Calculated properties

## 4-layer GaSe slab in the AbbA/BccB/CbbC/BaaB stacking order, site order: bottom to top, uppercase = anion
rev-vdW-DF2 results
remark: not checked against measurements
site-averaged electrostatic potential difference φ_2 − φ_1 (layers indexed bottom to top): -13.0 mV
site-averaged electrostatic potential difference φ_3 − φ_2 (layers indexed bottom to top): 1.5 mV
site-averaged electrostatic potential difference φ_4 − φ_3 (layers indexed bottom to top): -37.7 mV

## WSe2, 6 layers, stacking sequence AbA/BcB/CaC/AbA/CaC/AbA, site order: bottom to top, uppercase = anion
HSE06 on r2SCAN+rVV10 geometries results
remark: not checked against measurements
site-averaged electrostatic potential difference φ_2 − φ_1 (layers indexed bottom to top): -37.1 mV
site-averaged electrostatic potential difference φ_3 − φ_2 (layers indexed bottom to top): -45.9 mV
site-averaged electrostatic potential difference φ_4 − φ_3 (layers indexed bottom to top): -45.0 mV
site-averaged electrostatic potential difference φ_5 − φ_4 (layers indexed bottom to top): 43.9 mV
site-averaged electrostatic potential difference φ_6 − φ_5 (layers indexed bottom to top): -51.5 mV

## a 6-layer stack of BN in Ab Bc Ca Bc Ab Bc stacking, sites lettered from the bottom, anions in capitals
rev-vdW-DF2 results
remark: not checked against measurements
site-averaged electrostatic potential difference φ_2 − φ_1 (layers indexed bottom to top): 163.0 mV
site-averaged electrostatic potential difference φ_3 − φ_2 (layers indexed bottom to top): 137.4 mV
site-averaged electrostatic potential difference φ_4 − φ_3 (layers indexed bottom to top): -136.0 mV
site-averaged electrostatic potential difference φ_5 − φ_4 (layers indexed bottom to top): -138.1 mV
site-averaged electrostatic potential difference φ_6 − φ_5 (layers indexed bottom to top): 103.0 mV

## AbbA/CaaC/AccA/CbbC-stacked 4-layer GaS, site order: bottom to top, uppercase = anion
rev-vdW-DF2 results
remark: not checked against measurements
site-averaged electrostatic potential difference φ_2 − φ_1 (layers indexed bottom to top): 25.9 mV
site-averaged electrostatic potential difference φ_3 − φ_2 (layers indexed bottom to top): 0.0 mV
site-averaged electrostatic potential difference φ_4 − φ_3 (layers indexed bottom to top): -25.9 mV

## 3-layer stack of α-In2Se3-type Ga2Se3 (fourfold side down) in AbBcA BaAcB AbBcA stacking, site order: bottom to top, uppercase = anion
optB86b-vdW results
remark: not checked against measurements; rough, as the gap is nearly or fully closed
site-averaged electrostatic potential difference φ_2 − φ_1 (layers indexed bottom to top): -566.1 mV
site-averaged electrostatic potential difference φ_3 − φ_2 (layers indexed bottom to top): -508.8 mV